Computed values

Crystal, Symmetry, measured, Theory, Bulk modulus [GPa]
hexagonal Al₂Sn₂AgPd, P6̄m2, -, PET-OMat-S (machine-learned potential), 65
rhombohedral PrLaCF, R3m, -, SevenNet-l3i5 (machine-learned potential), 74
cubic Cu₃CdO₄, Pm3̄m, -, PET-OMat-S (machine-learned potential), 157
cubic spinel In₂CdO₄, -, -, SevenNet-0+D3(BJ) (machine-learned potential), 135
fcc Cu, -, "bulk modulus = 140 GPa (293 K, soft)", MEAM (force field), 142
hexagonal Pb₂RbAsBr₂, P6̄m2, -, DFT (r2SCAN), 29
monoclinic In₂GeSiO₇, Cm, -, SevenNet-l3i5 (machine-learned potential), 132
monoclinic Ni₃PtGeSi₃, Pm, -, PET-OMat-S (machine-learned potential), 157